First-principles data

| formula | case | method | remark | change in adsorbate binding energy from the clean surface (positive = weakened, negative = strengthened) [eV] |
|---|---|---|---|---|
| Ru(CH3)Cp(CO)2 adsorbed on Ru(0001) precovered with 10.1 H per nm² | 1.59 nm² cell | RPBE//rev-vdW-DF2 | the same calculation in rev-vdW-DF2 missed its lab check on clean surfaces; it may split as it lands; the search may have missed a lower arrangement of the layer | 0.37 |
| CH2OH adsorbed on the (321) face of molybdenum already covered with 2.4 cyclopentadienyl ligands per square nanometer | A = 1.67 nm² | r²SCAN+rVV10//rev-vdW-DF2 | the same calculation in rev-vdW-DF2 missed its lab check on clean surfaces; the layer has a lower arrangement that the search missed; the clean surface's cell may differ in width | 0.64 |